First-principles data

crystal & system & method & remark & ε_vert(+1→+2) − E_VBM(a-ZrO2) [eV] & reorganization energy in the final charge state, q = +1 → +2 [eV] & ΔQ = (Σ m_i ΔR_i²)^½ between charge states +2 and +1 [amu^½ Å] \\
\hline
O-vacancy defect near the interface of an amorphous ZrO2 film on amorphous Al2O3 & a-Al2O3 side, 0.0 Å from interface 1, local coordination 2 Al + 1 Zr & HSE06 hybrid DFT & one site in one model; the glass itself may hold the carrier; not converged with the cell's size; an unsure charge correction; a lower structure may be missing; this method missed its lab check; includes rebonding & 3.27 & 1.35 & 9.3 \\